{"formula": "ordered In₀.₂₅Ga₀.₅Al₀.₂₅P", "sg": "Cm", "case": "(0 1 0) slab, 4.0 Å thick film", "xc": "DFT (PBE)", "⟨d_NN⟩ [Å]": 2.336, "slab thickness d between the centres of the outermost atoms [Å]": 2.522, "shortest nearest-neighbor distance [Å]": 2.307}
{"formula": "rock-salt MgS", "case": "neutral S self-interstitial, 32-atom supercell", "xc": "DFT (PBEsol)", "theoretical widest band gap in the vicinity of the Fermi level [eV]": 2.420, "theoretical ε(lowest unoccupied) − ε(highest occupied) [eV]": 2.420}